crystal; space group; theory; remark; result; measured
C14H20CoN10O8; P-1; r²SCAN+rVV10; -; calculated lowest direct bandgap 1.87 eV; -
CuZnSi2O6; C2/c; DFT (r2SCAN); -; calculated lowest direct bandgap 1.32 eV; -
PuNa2CsCl6; R3; hybrid DFT (HSE06); -; calculated lowest direct bandgap 3.71 eV; -
Br3Cl; P-1; r²SCAN+rVV10; -; calculated lowest direct bandgap 2.11 eV; -
V2La2N5; P1; hybrid DFT (HSE06); -; calculated lowest direct bandgap 1.46 eV; -
TiSnP2O8; P21/m; hybrid DFT (HSE06); -; "calculated lowest direct bandgap 3.16 eV; calculated band gap in the presence of spin-orbit coupling 3.07 eV; calculated spin-orbit-corrected direct band-gap energy 3.15 eV"; -
NbTlNa2Se4; Fmm2; hybrid DFT (HSE06); -; "calculated lowest direct bandgap 2.17 eV; calculated band gap in the presence of spin-orbit coupling 2.12 eV; calculated spin-orbit-corrected direct band-gap energy 2.12 eV"; -
inverse spinel magnesium ferrite; Imma; hybrid DFT (HSE06); -; calculated lowest direct bandgap 3.15 eV; -
inverse spinel copper cobaltite; Imma; hybrid DFT (HSE06); -; calculated lowest direct bandgap 1.06 eV; CuCo2O4 (spinel, Fd-3m): optical gap = 1.38 eV (powder, direct transition, 32 nm crystallites, diffuse reflectance)
HoDyNa2S4; P2/m; hybrid DFT (HSE06); 4f levels left out; calculated lowest direct bandgap 3.21 eV; -
MgCrVP2O10H2; P-1; hybrid DFT (HSE06); -; calculated lowest direct bandgap 3.29 eV; -
Cs2Po; Fm-3m; hybrid DFT (HSE06); -; "calculated lowest direct bandgap 2.61 eV; calculated band gap in the presence of spin-orbit coupling 1.59 eV; calculated spin-orbit-corrected direct band-gap energy 2.05 eV"; -
C4H8AsOPS2; P-1; hybrid DFT (HSE06); -; "calculated lowest direct bandgap 4.26 eV; calculated band gap in the presence of spin-orbit coupling 4.16 eV"; -
Cs2SbH; Pnma; r²SCAN+rVV10; -; "calculated lowest direct bandgap 1.35 eV; calculated band gap in the presence of spin-orbit coupling 1.22 eV"; -
Mn2PbCs3Cl9; P-3m1; hybrid DFT (HSE06); -; "calculated lowest direct bandgap 4.65 eV; calculated band gap in the presence of spin-orbit coupling 3.76 eV"; -
Sn2Te3; P-1; hybrid DFT (HSE06); -; "calculated lowest direct bandgap 0.69 eV; calculated band gap in the presence of spin-orbit coupling 0.34 eV; calculated spin-orbit-corrected direct band-gap energy 0.64 eV"; -